First-principles data

At the r²SCAN+rVV10 level, Cd2SrN2 in P-3m1 shows a volume per atom of 16.5 A^3/atom. According to PET-OMAD-S (machine-learned potential), Al3Cu2Ba in P6/mmm has a volume per atom of 18.7 A^3/atom. At the GW (G0W0@HSE06) level, beta-cristobalite AlPO4 in F-43m shows a calculated minimum direct band gap of 9.251 eV. At the vdW-DF3-opt2 level, HgCdZn2S3Se in Pm shows a volume per atom of 23.3 A^3/atom.